Computed values

- SrLaGa$_3$O$_7$ [Cmm2]: r²SCAN with HSE06 band edges p type limit above valence band 2.05 eV, n type limit below conduction band 0.88 eV
- double perovskite Cs$_2$NaErCl$_6$, vacant Cl site (Va$_\text{Cl}$): DD-RSH-CAM (remark: 4f levels left out) transition level above valence band (+1/0) 6.46 eV, transition level below conduction band (+1/0) 2.42 eV, transition level above valence band (0/-1) 7.43 eV, transition level below conduction band (0/-1) 1.44 eV
- AgTe2Se [I4mm], (112) surface, ending in AgTe over TeSe and, on the other side, ending in TeSe over AgTe: r²SCAN+rVV10 mean surface energy 0.46 J/m², mean tensile surface stress averaged over directions -0.1 N/m
- monoclinic HfO2 [P21/c], In on Hf's site next to Y on Hf's site: PBE0 binding energy (positive if they attract) (In_Hf(-1) + Y_Hf(-1) → In_Hf–Y_Hf(-2)) -0.16 eV